- decomposition of SiH₂I₂* to SiHI₂* + H* over silicon-terminated TaSi₂(101̄2) with preadsorbed chlorine (9.2 atoms/nm²), slab cell with a surface area of 1.53 nm²: rev-vdW-DF2 (remark: this method missed its lab check on clean surfaces' barriers; the surface itself rearranges; the layer rearranges into a lower form than its reference; it may split as it lands; the layer has a lower arrangement that the search missed; counts from the reactant's rearranged layer; the top may be too high, as its layer is in a higher form than the reactant's; may include a further rebuilding of the surface; the layer is metastable) forward barrier Ea,fwd, referenced to the adsorbed reactant 1.96 eV
- elementary step *Hf(NH₂)Br₃ → *Hf(HBr)(NH)Br₂ on the Hf/N-terminated (100) surface of HfN: RPBE//rev-vdW-DF2 (remark: the top lies below the separated reactants or products) forward barrier Ea,fwd, referenced to the adsorbed reactant 2.77 eV